DFT results

monoclinic ZrNbSn₂S₈ (zirconium niobium tin sulfide) (Pm), Bi atom occupying a Sn lattice site (site 2 of 2), 1 out of 8 | r2SCAN+D3(BJ)+SOC | DOS within ~0.4 eV of EF: 0.186 states/eV per atom
hexagonal ordered Ta₀.₅Nb₀.₅N (P6̄m2) | DFT (PBEsol) | lowest Γ-point phonon frequency excluding acoustic modes (imaginary reported as negative): 183.9 cm^-1